{"formula": "Ca3HfZr2N6", "sg": "C2/m", "case": "at 600 K", "xc": "DFT (r2SCAN)", "phonon frequency at which cumulative κ_lat reaches 50% of the total [1/cm]": 96, "phonon frequency at which cumulative κ_lat reaches 90% of the total [1/cm]": 334}
{"formula": "In3GaN4", "sg": "Cm", "case": "electrons", "xc": "HSE06 + spin-orbit coupling", "Seebeck coefficient α for a doping density of 1e+18/cm³ at 900 K [uV/K]": -352, "Seebeck coefficient α for a doping density of 1e+19/cm³ at 900 K [uV/K]": -172}